{"compound": "CaMg3", "space_group": "Fm-3m", "method": "PBEsol", "density [g/cm³]": 1.843, "mean distance to the nearest neighbour [Å]": 3.210, "lattice constant a [Å]": 7.412, "mean distance from the Ca site to its 8 nearest neighbours [Å]": 3.210}
{"compound": "CuAgS", "space_group": "C2/m", "experimental value": "CuAgS (stromeyerite, Cmcm): density = 6.26 g/cm³ (from X-ray cell)", "method": "rVV10", "density [g/cm³]": 6.538, "mean distance to the nearest neighbour [Å]": 2.443, "mean distance from Ag to its 6 nearest neighbours [Å]": 2.758}
{"compound": "zinc thioaluminate", "space_group": "R-3m", "experimental value": "ZnAl2S4 (wurtzite, P63mc): density = 2.727 g/cm³ (prepared at 1100 C, X-ray diffraction)", "method": "r2SCAN+D3(BJ)", "density [g/cm³]": 2.951, "mean distance to the nearest neighbour [Å]": 2.249, "lattice constant a [Å]": 3.647, "mean distance from the Zn site to its 6 nearest neighbours [Å]": 2.479}
{"compound": "As4BeSn2Zn", "space_group": "I-4", "method": "r2SCAN", "density [g/cm³]": 5.353, "mean distance to the nearest neighbour [Å]": 2.390, "lattice constant a [Å]": 5.730, "lattice constant c [Å]": 11.55, "mean distance from the Zn site to its 4 nearest neighbours [Å]": 2.454}